Calculated properties

r2SCAN+rVV10 gives Mo16O87TeV16 (space group Cm, No. 8) a heat of formation of -2.17 eV atom⁻¹.

r²SCAN predicts that LaMg2Zn4 (space group I4/mmm, No. 139) has a heat of formation of -0.26 eV atom⁻¹.

HSE06 gives O13Sc2Zr5 (space group R3, No. 146) a heat of formation of -3.59 eV atom⁻¹.

r²SCAN gives MgS (space group P63/mmc) a heat of formation of -1.63 eV atom⁻¹. In experiments on MgS (Fm-3m), the formation enthalpy is -346 kJ/mol (298.15 K).

r2SCAN+rVV10 predicts that Ag2ThI6 (space group C2/m) has a heat of formation of -0.89 eV atom⁻¹.

r²SCAN gives H21Li21Pd16 (space group I4/mmm, No. 139) a heat of formation of -0.43 eV atom⁻¹.

HSE06 gives RuSO4 (space group Cmcm) a heat of formation of -1.05 eV atom⁻¹.

r²SCAN gives In3Mg2N4Na2Zr8 (space group P3m1, No. 156) a heat of formation of -0.97 eV atom⁻¹.

r2SCAN+U predicts that LiNbO3-type O3TiZn (space group R3c, No. 161) has a heat of formation of -2.64 eV atom⁻¹. Measurements on O3TiZn (R-3) find a formation enthalpy of -309.1 kcal/mol (298 K).

r2SCAN+rVV10 gives Na4P2Se6 (space group P2_1/c, No. 14) a heat of formation of -0.82 eV atom⁻¹.

r2SCAN+U+rVV10 gives Cr4F2O5 (space group P-1, No. 2) a heat of formation of -2.48 eV atom⁻¹.

r²SCAN predicts that LaPd3Au2 (space group P6/mmm) has a heat of formation of -0.65 eV atom⁻¹.

r2SCAN+rVV10 predicts that K2TeSe2 (space group Cmc21) has a heat of formation of -0.98 eV atom⁻¹.

r²SCAN predicts that Si22Tc5W7Zn2 (space group P4/mmm, No. 123) has a heat of formation of -0.37 eV atom⁻¹.

rev-vdW-DF2 gives AlCuPt3Sn3Te4 (space group P1, No. 1) a heat of formation of -0.40 eV atom⁻¹.

r2SCAN+rVV10 predicts that CaMg2Se3 (space group P-3m1, No. 164) has a heat of formation of -1.74 eV atom⁻¹.

r2SCAN+rVV10 gives O4Sb2Zn (space group P4_2/mbc, No. 135) a heat of formation of -1.52 eV atom⁻¹.

HSE06 gives O5Ta2 (space group Immm, No. 71) a heat of formation of -2.86 eV atom⁻¹. Experiment gives O5Ta2 (phase not stated) a formation enthalpy of -489 kcal/mol (298 K).

LDA gives NiCu2Sn3 (space group P63/mmc) a heat of formation of -0.15 eV atom⁻¹.

r²SCAN gives SSe8 (space group P3_121, No. 152) a heat of formation of 0.02 eV atom⁻¹.

r2SCAN+rVV10 gives AsCsS3 (space group Cmce, No. 64) a heat of formation of -0.66 eV atom⁻¹.

r²SCAN predicts that Y6Si3N10 (space group R-3c) has a heat of formation of -1.16 eV atom⁻¹.

r²SCAN gives Ca7AgGe7(PF6)F42 (space group R3) a heat of formation of -3.17 eV atom⁻¹.

r2SCAN+D4 gives Hf8Te7 (space group I4mm, No. 107) a heat of formation of -0.67 eV atom⁻¹.

r²SCAN gives Ce6O15PtZr (space group Fmmm, No. 69) a heat of formation of -3.40 eV atom⁻¹.

r2SCAN+U gives Ni3O4Zn (space group Pm-3m, No. 221) a heat of formation of -1.32 eV atom⁻¹.

HSE06 gives AlGaKSe4Tl (space group P-42c, No. 112) a heat of formation of -0.96 eV atom⁻¹.

r2SCAN+rVV10 gives Cs2Ir7Si7Th3 (space group Amm2, No. 38) a heat of formation of -0.92 eV atom⁻¹.

r²SCAN gives MnSi6V2 (space group C222, No. 21) a heat of formation of -0.37 eV atom⁻¹.

HSE06 gives GeTe3O8 (space group Ia-3) a heat of formation of -1.10 eV atom⁻¹.

r²SCAN gives Ta2CoRu (space group Fm-3m) a heat of formation of -0.23 eV atom⁻¹.

r2SCAN+rVV10 gives Mn4(OH)9F7·H2O (space group P1, No. 1) a heat of formation of -1.69 eV atom⁻¹.